{"formula": "andalusite (Al2SiO5)", "case": "point defect Bi_Si, 1/4 substitution", "lab value": "undoped Al2SiO5 (andalusite, Pnnm): band gap 9.2 eV (300 K, normal-incidence specular reflectance)", "xc": "AM05", "calculated largest eigenvalue gap in the neighborhood of the Fermi level [eV]": 3.240, "calculated energy separation between the highest filled and lowest empty states [eV]": 0.000}
{"formula": "CaI2", "sg": "R-3m", "case": "neutral Ca vacancy, 36-atom cell", "lab value": "undoped CaI2 (P-3m1): band gap 6.0 eV", "xc": "r²SCAN0", "calculated largest eigenvalue gap in the neighborhood of the Fermi level [eV]": 4.279, "calculated energy separation between the highest filled and lowest empty states [eV]": 0.866, "total spin moment per cell [μ_B]": 2, "maximum local spin moment [μ_B]": 0.356}
{"formula": "BaSc2Te4", "sg": "Cmcm", "case": "Cd substituting for Sc, 1 in 8", "xc": "HSE", "calculated largest eigenvalue gap in the neighborhood of the Fermi level [eV]": 0.908, "calculated energy separation between the highest filled and lowest empty states [eV]": 0.000}
{"formula": "Sr2NH", "sg": "No. 166", "case": "point defect Cu_i⁰, 28 atoms per supercell", "xc": "HSE", "calculated largest eigenvalue gap in the neighborhood of the Fermi level [eV]": 1.017, "calculated energy separation between the highest filled and lowest empty states [eV]": 1.017, "total spin moment per cell [μ_B]": 1, "maximum local spin moment [μ_B]": 0.072}
{"formula": "MnRaTeO6", "sg": "No. 149", "case": "point defect Ar_i⁰, 27 atoms per supercell", "xc": "HLE16", "calculated largest eigenvalue gap in the neighborhood of the Fermi level [eV]": 1.224, "calculated energy separation between the highest filled and lowest empty states [eV]": 1.224}
{"formula": "Sn2HfS2Se4", "case": "point defect N_S in a sheet, 1/6 substitution", "xc": "HSE", "calculated largest eigenvalue gap in the neighborhood of the Fermi level [eV]": 1.002, "calculated energy separation between the highest filled and lowest empty states [eV]": 0.000}
{"formula": "CrBiF6", "sg": "No. 148", "case": "point defect Bi_Cr⁰, 32 atoms per supercell", "xc": "r²SCAN+rVV10", "calculated largest eigenvalue gap in the neighborhood of the Fermi level [eV]": 3.120, "calculated energy separation between the highest filled and lowest empty states [eV]": 3.120}
{"formula": "AlZnPS", "sg": "No. 160", "case": "point defect Ga_Zn, 1/16 substitution", "xc": "DFT-LDA", "calculated largest eigenvalue gap in the neighborhood of the Fermi level [eV]": 1.752, "calculated energy separation between the highest filled and lowest empty states [eV]": 0.000}
{"formula": "SrSeO3", "sg": "No. 62", "case": "point defect Sb_Se, 25% Sb doping", "xc": "HSE", "remark": "doubtful: the k-mesh, or the interpolation on it, may be too coarse", "calculated largest eigenvalue gap in the neighborhood of the Fermi level [eV]": 1.321, "total spin moment per cell [μ_B]": 0.333, "maximum local spin moment [μ_B]": 0.153}
{"formula": "Cu2LuLaO2Se2", "sg": "No. 99", "xc": "WC", "calculated largest eigenvalue gap in the neighborhood of the Fermi level [eV]": 0.937, "calculated energy separation between the highest filled and lowest empty states [eV]": 0.937}
{"formula": "In2GaAl3N6", "sg": "R3", "case": "neutral N vacancy (site 1 of 4), 48-atom cell", "xc": "r²SCAN", "calculated largest eigenvalue gap in the neighborhood of the Fermi level [eV]": 2.345, "calculated energy separation between the highest filled and lowest empty states [eV]": 0.000}
{"formula": "rhombohedral NbKO3", "sg": "No. 160", "xc": "DFT-LDA", "calculated largest eigenvalue gap in the neighborhood of the Fermi level [eV]": 2.264, "calculated energy separation between the highest filled and lowest empty states [eV]": 2.264}